Q: What does HSE give for interstitial Al in 4H-SiC [P63mc] (4H polytype, charge +1) (remark: from a small supercell, whose images affect the defect strongly)?
A: The smallest eigenvalue of the on-site force-constant matrix of Al is 19.4 eV/Å², the on-site force constant of Al along the intermediate principal axis is 22.4 eV/Å² and the on-site IFC of Al (stiffest axis) is 41.4 eV/Å².